Simulation summary

We ran MS2 on cubic CuBC4N4 (P-43m, #215) and found that its theoretical bandgap is 3.46 eV.
When monoclinic Lu4N2Te2Se (C2/m, #12) is calculated with DFT-r2SCAN, the formation energy is -1.84 eV atom⁻¹.
When rhombohedral MnZrO3 (R-3, #148) is calculated with DFT-r2SCAN, the formation energy is -2.96 eV atom⁻¹.
We ran DFT-r2SCAN on tetragonal Ni2GeS4 (I-42m, #121) and found that its V/N is 18.6 Å³ per atom.
When trigonal TiNbNi2Zn2 (P-3m1, #164) (+2% strain applied along the [1-100] axis) is calculated with DFT-PBEsol, the average DOS within approximately ±0.2 eV of the Fermi level is 0.437 states/eV per atom, the energy relative to the unstrained structure is 3.725 meV/atom and the tension-positive uniaxial stress is 4.505 GPa.
When cubic SnS2 (Fd-3m, #227) (-1.2% strain applied along the [001] axis) is calculated with DFT-r2SCAN, the V/N is 23.6 Å³ per atom.
We ran MACE-MPA-0 (machine-learned potential) on trigonal CsGeSbBr6 (P312, #149) and found that its bulk modulus is 11 GPa.
We ran DFT-r2SCAN on monoclinic AuAlSe2 (C2/c, #15) and found that its mass density is 7.134 g/cm^3, its average distance from each atom to its closest neighbor is 2.455 Å, its a-axis lattice constant is 15.26 Å, its unit-cell parameter b is 3.775 Å, its lattice parameter c is 6.477 Å and its angle β between the conventional lattice vectors a and c is 107.7 °.
When tetragonal SrMg2Hf2O7 (I4/mmm, #139) is calculated with AK13, the theoretical smallest valence-to-conduction band gap at the same k-point is 5.015 eV.
When monoclinic Cs2OsO2F4 (C2/m, #12) is calculated with DFT-PBEsol (remark: doubtful), the direction-averaged optical dielectric constant is 2.771 and the n_avg (long-wavelength limit, mean over directions) is 1.665.
When hexagonal TiIrAl (P-62m, #189) is calculated with DFT-PBEsol, the elastic constant C33 is 284.2 GPa, the elastic constant C44 is 87.32 GPa, the isotropic Poisson ratio (VRH) is 0.307, the polycrystalline longitudinal sound velocity is 5.584 km/s, the transverse elastic wave velocity in the polycrystal is 2.948 km/s and the elastic Debye temperature θ_D is 399.0 K.
When cubic NbO (Pm-3m, #221) (external pressure of 10 GPa) is calculated with DFT-PBEsol, the average DOS within approximately ±0.2 eV of the Fermi level is 0.365 states/eV per atom, the Drude ħω_p (rms average over x, y and z) is 5.788 eV and the product of resistivity and electron mean free path, averaged over directions is 9.713 10⁻¹⁶ Ω m².